Calculated properties

We ran RPBE at r²SCAN's lattice on a N–F defect pair (NC–FC) in 4H-carborundum (space group P63mc) (4H polytype, charge 0, C1 symmetry, atom: the defect's N, with 3 Si as neighbours) and found that its Einstein wavenumber ν̃_E in the stiffest direction with the remaining atoms held fixed is 804 cm^-1.